Crystal, Space group, Functional, Result
gadolinium gallium garnet (Gd3Ga5O12), "Ia-3d, #230", r2SCAN, Gd RMS displacement per axis at 298 K 0.063 angstrom; Ga RMS displacement per axis at 298 K 0.062 angstrom; O RMS displacement per axis at 298 K 0.071 angstrom
MAX-phase Ta2GaC, -, r2SCAN, Ta RMS displacement per axis at 298 K 0.052 angstrom; Ga RMS displacement per axis at 298 K 0.084 angstrom; C RMS displacement per axis at 298 K 0.061 angstrom
orthorhombic MgSiN2, Pna21, r2SCAN, Mg RMS displacement per axis at 298 K 0.069 angstrom; Si RMS displacement per axis at 298 K 0.052 angstrom; N RMS displacement per axis at 298 K 0.062 angstrom
Mg4P6N12Te, "I-43m, #217", r2SCAN, Mg RMS displacement per axis at 298 K 0.081 angstrom; P RMS displacement per axis at 298 K 0.054 angstrom; N RMS displacement per axis at 298 K 0.070 angstrom; Te RMS displacement per axis at 298 K 0.088 angstrom
La2WO6, "Pmn21, #31", r2SCAN, La RMS displacement per axis at 298 K 0.080 angstrom; W RMS displacement per axis at 298 K 0.067 angstrom; O RMS displacement per axis at 298 K 0.100 angstrom
YNi2Al3, "P6/mmm, #191", r2SCAN, Y RMS displacement per axis at 298 K 0.076 angstrom; Ni RMS displacement per axis at 298 K 0.074 angstrom; Al RMS displacement per axis at 298 K 0.075 angstrom
Ni2Zn3Si, Fd-3m, r2SCAN, Ni RMS displacement per axis at 298 K 0.070 angstrom; Zn RMS displacement per axis at 298 K 0.096 angstrom; Si RMS displacement per axis at 298 K 0.075 angstrom
Gd2HfO5, "C2/c, #15", r2SCAN, Gd RMS displacement per axis at 298 K 0.077 angstrom; Hf RMS displacement per axis at 298 K 0.067 angstrom; O RMS displacement per axis at 298 K 0.097 angstrom
HfGeSe, "P4/nmm, #129", r2SCAN, Hf RMS displacement per axis at 298 K 0.063 angstrom; Ge RMS displacement per axis at 298 K 0.067 angstrom; Se RMS displacement per axis at 298 K 0.067 angstrom
PrLuO3, "Pnma, #62", r2SCAN, Pr RMS displacement per axis at 298 K 0.076 angstrom; Lu RMS displacement per axis at 298 K 0.063 angstrom; O RMS displacement per axis at 298 K 0.092 angstrom
InGaO3, "R-3, #148", r2SCAN, In RMS displacement per axis at 298 K 0.064 angstrom; Ga RMS displacement per axis at 298 K 0.063 angstrom; O RMS displacement per axis at 298 K 0.071 angstrom
AgMg2InTe4, "I-42m, #121", r2SCAN+rVV10, Ag RMS displacement per axis at 298 K 0.180 angstrom; Mg RMS displacement per axis at 298 K 0.147 angstrom; In RMS displacement per axis at 298 K 0.135 angstrom; Te RMS displacement per axis at 298 K 0.134 angstrom
GeSi3O8, "P3221, #154", r2SCAN, Ge RMS displacement per axis at 298 K 0.076 angstrom; Si RMS displacement per axis at 298 K 0.076 angstrom; O RMS displacement per axis at 298 K 0.105 angstrom
BaCe(CO3)2F, "R-3m, #166", r2SCAN+U, Ba RMS displacement per axis at 298 K 0.126 angstrom; Ce RMS displacement per axis at 298 K 0.082 angstrom; C RMS displacement per axis at 298 K 0.086 angstrom; O RMS displacement per axis at 298 K 0.113 angstrom; F RMS displacement per axis at 298 K 0.183 angstrom
Ca3MoN3, "Cmcm, #63", r2SCAN, Ca RMS displacement per axis at 298 K 0.081 angstrom; Mo RMS displacement per axis at 298 K 0.065 angstrom; N RMS displacement per axis at 298 K 0.086 angstrom
gallium phosphite (Ga2(HPO3)3), "P63/m, #176", r2SCAN, Ga RMS displacement per axis at 298 K 0.094 angstrom; H RMS displacement per axis at 298 K 0.163 angstrom; P RMS displacement per axis at 298 K 0.086 angstrom; O RMS displacement per axis at 298 K 0.111 angstrom